CuSbAsTe (space group #166) | r2SCAN+rVV10 | λ at the reflectance dip 550 nm | reflectance at the local minimum of the reflection spectrum 29 %
Hf4SiN3 (space group P63/mmc) | r2SCAN | λ at the reflectance dip 500 nm | reflectance at the local minimum of the reflection spectrum 65 %
V3Mo3Ru (space group #11) | r2SCAN | λ at the reflectance dip 420 nm | reflectance at the local minimum of the reflection spectrum 59 %
MgMnPt2 (space group #123) | r2SCAN | λ at the reflectance dip 400 nm | reflectance at the local minimum of the reflection spectrum 44 %
Ta7Nb2 (space group P-3m1) | r2SCAN | λ at the reflectance dip 560 nm | reflectance at the local minimum of the reflection spectrum 38 %
Hf2CoNi (space group #123) | r2SCAN | λ at the reflectance dip 450 nm | reflectance at the local minimum of the reflection spectrum 41 %
Mg3Pd4Sn2 (space group P-3m1) | r2SCAN | λ at the reflectance dip 570 nm | reflectance at the local minimum of the reflection spectrum 33 %
Y6CSe3S2 (space group C2/m) | r2SCAN | λ at the reflectance dip 520 nm | reflectance at the local minimum of the reflection spectrum 14 %
HoCoGa5 (space group #123) | r2SCAN | λ at the reflectance dip 620 nm | reflectance at the local minimum of the reflection spectrum 51 %
BaAu6Ge3 (space group #146) | r2SCAN | λ at the reflectance dip 700 nm | reflectance at the local minimum of the reflection spectrum 55 %
Li3AuHg2In3 (space group #189) | r2SCAN | λ at the reflectance dip 620 nm | reflectance at the local minimum of the reflection spectrum 62 %
Cu6GaSn (space group #25) | r2SCAN | λ at the reflectance dip 560 nm | reflectance at the local minimum of the reflection spectrum 32 %
La2Ru2Ge2C (space group #12) | r2SCAN | λ at the reflectance dip 460 nm | reflectance at the local minimum of the reflection spectrum 42 %
Mg2Cu3P (space group #194) | r2SCAN | λ at the reflectance dip 630 nm | reflectance at the local minimum of the reflection spectrum 50 %
Mg3RhAg2 (space group P-3m1) | r2SCAN | λ at the reflectance dip 530 nm | reflectance at the local minimum of the reflection spectrum 58 %
Ba2InSn6 (space group P-3m1) | r2SCAN | λ at the reflectance dip 480 nm | reflectance at the local minimum of the reflection spectrum 58 %
CaMgGa2 (space group #123) | r2SCAN | λ at the reflectance dip 440 nm | reflectance at the local minimum of the reflection spectrum 46 %
TaMnCoIr (space group #47) | r2SCAN | λ at the reflectance dip 600 nm | reflectance at the local minimum of the reflection spectrum 49 %
TiCu2Zn3 (space group #194) | r2SCAN | λ at the reflectance dip 520 nm | reflectance at the local minimum of the reflection spectrum 42 %
SrPt (space group #63) | r2SCAN | λ at the reflectance dip 520 nm | reflectance at the local minimum of the reflection spectrum 40 %
ZrSiSb2 (space group #6) | r2SCAN | λ at the reflectance dip 480 nm | reflectance at the local minimum of the reflection spectrum 53 %
ScMgTi2N (space group P4/mmm) | r2SCAN | λ at the reflectance dip 460 nm | reflectance at the local minimum of the reflection spectrum 44 %
Y3Al4Si2 (space group #189) | r2SCAN | λ at the reflectance dip 410 nm | reflectance at the local minimum of the reflection spectrum 56 %
MgHfCoRh (space group F-43m) | r2SCAN | λ at the reflectance dip 410 nm | reflectance at the local minimum of the reflection spectrum 39 %
La5Ru2Sb (space group #140) | r2SCAN | λ at the reflectance dip 470 nm | reflectance at the local minimum of the reflection spectrum 51 %
Ti4SnGeN2 (space group P-6m2) | r2SCAN | λ at the reflectance dip 700 nm | reflectance at the local minimum of the reflection spectrum 51 %
Sc5Ir6In (space group Immm) | r2SCAN | λ at the reflectance dip 410 nm | reflectance at the local minimum of the reflection spectrum 31 %
Ca2Zn4GaSi3 (space group #115) | r2SCAN | λ at the reflectance dip 740 nm | reflectance at the local minimum of the reflection spectrum 41 %
ZnGaSnSb3 (space group #44) | r2SCAN+rVV10 | λ at the reflectance dip 580 nm | reflectance at the local minimum of the reflection spectrum 40 %
Y2PdZn4Ga3 (space group P-4m2) | r2SCAN | λ at the reflectance dip 410 nm | reflectance at the local minimum of the reflection spectrum 46 %
LaNiCuP2 (space group #119) | r2SCAN | λ at the reflectance dip 480 nm | reflectance at the local minimum of the reflection spectrum 40 %
V5Mo3 (space group P4/mmm) | r2SCAN | λ at the reflectance dip 420 nm | reflectance at the local minimum of the reflection spectrum 53 %